Computed values

| formula | symmetry | system | functional | remark | D(E) averaged from about 0.2 eV below to about 0.2 eV above E$_F$ [states/eV per atom] |
|---|---|---|---|---|---|
| Au4Ag3Sn2 | C2/m | (100) surface, 8.7 Å film | HSE | doubtful: the cells may differ in a second way, such as a distortion that only some of them made, so their differences needn't come from the stated change | 0.230 |